Simulation summary

HSE gives a CoCrO$_{4}$(110) slab (Cmcm) (top layer O, then Cr and 2 O, from the bulk band edges) an EA of 6.6 eV. r2SCAN+rVV10 predicts that a Sc$_{7}$CBr$_{12}$(13$\bar{4}$1) slab (R3) (top layer 3 Br (out of CBr$_{12}$), then 3 Sc, CBr$_{9}$ (out of CBr$_{12}$) and 3 Sc, from the bulk band edges) has an EA of 4.3 eV. HSE gives the (1-10) surface of Cu2ZnSnSe3S (P1) (ending in CuSe over ZnSe, from the bulk band edges) an EA of 5.2 eV. r²SCAN predicts that the (01-111) surface of LiNbO2 (R3m) (ending in O over Nb, from the bulk band edges) has an EA of 1.4 eV. r2SCAN+rVV10 predicts that a ZrCl$_{4}$(110) slab (P2/c) (top layer Cl, then Cl, from the bulk band edges) has an EA of 4.4 eV. HSE predicts that a Ba$_{7}$Ir$_{6}$O$_{19}$(001) slab (C2/m) (top layer Ba, then O, from the bulk band edges) has an EA of 2.4 eV. HSE gives the (001) surface of Ca2MgWO6 (P21/c) (ending in Ca2O2 over 2 O, from the bulk band edges) an EA of 1.2 eV. HSE gives a RbMgPO$_{4}$(001) slab (Pnma) (top layer O, then Rb, from the bulk band edges) an EA of 0.5 eV. r2SCAN+rVV10 predicts that a Zn$_{4}$(P$_{2}$S$_{6}$)$_{3}$(001) slab (C2/m) (top layer 3 S, then 2 S, from the bulk band edges) has an EA of 4.3 eV. r²SCAN gives an Al$_{2}$SeO$_{6}$(100) slab (Pnnm) (top layer 2 O, then O, from the bulk band edges) an EA of 5.0 eV. HSE gives a RbSbBrF$_{3}$(010) slab (P$\bar{1}$) (top layer F, then Rb, from the bulk band edges) an EA of 2.2 eV. r²SCAN gives a Cu$_{3}$VTeS$_{3}$(0001) slab (R3m) (top layer V, then Te, from the bulk band edges) an EA of 3.3 eV. r²SCAN gives the (100) surface of Na2LiBe2F7 (P-421m) (ending in F over BeF, from the bulk band edges) an EA of 0.8 eV. r2SCAN+rVV10 gives an Ag$_{2}$ZnGeTe$_{4}$(001) slab (I$\bar{4}$) (top layer half a plane of AgZn, then 2 Te, from the bulk band edges) an EA of 3.9 eV. r²SCAN predicts that a TlCuHfSe$_{3}$(041) slab (Cmcm) (top layer half a plane of HfSe$_{2}$, then Se, from the bulk band edges) has an EA of 4.1 eV. r²SCAN predicts that an α-CuGaO$_{2}$(01$\bar{1}$2) slab (top layer O, then CuGa, from the bulk band edges) has an EA of 3.8 eV.